SrBe(CN$_2$)$_2$ (No. 140) by r2SCAN meta-GGA → D$_{calc}$ 2.98 g cm⁻³, decomposition energy (negative if stable) 32 meV per atom, atomisation energy per atom 5.76 eV atom⁻¹
CsCaBi (P4/nmm) by r2SCAN+rVV10 → D$_{calc}$ 4.76 g cm⁻³, atomisation energy per atom 2.77 eV atom⁻¹
CsNaMnF$_5$ (No. 38) by r2SCAN+U → D$_{calc}$ 3.42 g cm⁻³, decomposition energy (negative if stable) 29 meV per atom
lithium cesium sulfate (No. 159) by r2SCAN meta-GGA → D$_{calc}$ 3.42 g cm⁻³, decomposition energy (negative if stable) 10 meV per atom, atomisation energy per atom 4.42 eV atom⁻¹
Na$_2$MnGeO$_4$ (No. 7) by r2SCAN+U → D$_{calc}$ 3.56 g cm⁻³, decomposition energy (negative if stable) -16 meV per atom
CdCl2-type cobalt(II) chloride (No. 166) by r2SCAN+U+rVV10 → D$_{calc}$ 3.44 g cm⁻³, decomposition energy (negative if stable) -424 meV per atom; vs expt.: density = 3.356 g/cm³ (CdCl2 type)
zinc hexafluorozirconate (No. 148), without spin polarization by r2SCAN meta-GGA → D$_{calc}$ 3.84 g cm⁻³, atomisation energy per atom 5.04 eV atom⁻¹
TlBa2TaO6 (Fm-3m) by r2SCAN meta-GGA → D$_{calc}$ 8.37 g cm⁻³, decomposition energy (negative if stable) -35 meV per atom, atomisation energy per atom 5.77 eV atom⁻¹
MnAlSb$_2$O$_6$ (No. 2) by r2SCAN+rVV10 → D$_{calc}$ 4.90 g cm⁻³
CrB$_3$Se$_6$ (No. 176) by r2SCAN meta-GGA → D$_{calc}$ 3.95 g cm⁻³, decomposition energy (negative if stable) 29 meV per atom, atomisation energy per atom 4.03 eV atom⁻¹
Li3P (Fm-3m) by r2SCAN meta-GGA → D$_{calc}$ 1.65 g cm⁻³, decomposition energy (negative if stable) 38 meV per atom, atomisation energy per atom 2.79 eV atom⁻¹; vs expt.: Li3P (hexagonal, P63/mmc): density = 1.43 g/cm³
Li$_2$Sr$_2$Te$_3$ (No. 166) by GGA-PBE → D$_{calc}$ 4.29 g cm⁻³, decomposition energy (negative if stable) 2 meV per atom, atomisation energy per atom 3.40 eV atom⁻¹
SmZn$_2$ (No. 74) by GGA-PBE → D$_{calc}$ 7.42 g cm⁻³, decomposition energy (negative if stable) -34 meV per atom, N(E$_F$) 0.87 per eV per atom
C$_5$H$_2$N$_3$Cl (No. 25) by r2SCAN+D4 → D$_{calc}$ 0.79 g cm⁻³
GaHfS$_3$ (No. 164) by r2SCAN+rVV10 → D$_{calc}$ 5.18 g cm⁻³, decomposition energy (negative if stable) 1 meV per atom, atomisation energy per atom 5.18 eV atom⁻¹
NaSc(CO3)2 (R-3) by r2SCAN meta-GGA → D$_{calc}$ 2.83 g cm⁻³, decomposition energy (negative if stable) -106 meV per atom, atomisation energy per atom 5.98 eV atom⁻¹
CrTiO$_3$ (No. 155) by r2SCAN+rVV10 → D$_{calc}$ 4.94 g cm⁻³, decomposition energy (negative if stable) 39 meV per atom, atomisation energy per atom 6.27 eV atom⁻¹, N(E$_F$) 0.22 per eV per atom
NaBiNi2O6 (P312) by r2SCAN+rVV10 → D$_{calc}$ 5.70 g cm⁻³, decomposition energy (negative if stable) 112 meV per atom, atomisation energy per atom 4.20 eV atom⁻¹
BaIn2GeS6 (P1) by r2SCAN+rVV10 → D$_{calc}$ 4.14 g cm⁻³, decomposition energy (negative if stable) 13 meV per atom, atomisation energy per atom 4.05 eV atom⁻¹
Rb₂DyCuSe₃ (P6₃/mmc) by r2SCAN meta-GGA → D$_{calc}$ 5.25 g cm⁻³, decomposition energy (negative if stable) 20 meV per atom
boron phosphate (No. 169) by r2SCAN meta-GGA → D$_{calc}$ 2.71 g cm⁻³, decomposition energy (negative if stable) 16 meV per atom, atomisation energy per atom 5.95 eV atom⁻¹; vs expt.: BPO4 (I-4): density = 2.81 g/cm³
Ba$_2$Co$_4$Ge$_3$As (No. 38) by r2SCAN meta-GGA → D$_{calc}$ 6.58 g cm⁻³, decomposition energy (negative if stable) 71 meV per atom, atomisation energy per atom 4.16 eV atom⁻¹, N(E$_F$) 0.27 per eV per atom
BiIrS$_3$ (No. 148) by rev-vdW-DF2 → D$_{calc}$ 7.50 g cm⁻³
CuGaTe2 (Pna21) by r2SCAN meta-GGA → D$_{calc}$ 5.90 g cm⁻³, decomposition energy (negative if stable) 10 meV per atom, atomisation energy per atom 3.15 eV atom⁻¹; vs expt.: CuGaTe2 (I-42d): cohesive energy = 3.239 eV per atom (heat of atomization); CuGaTe2 (chalcopyrite, I-42d): density = 5.99 g/cm³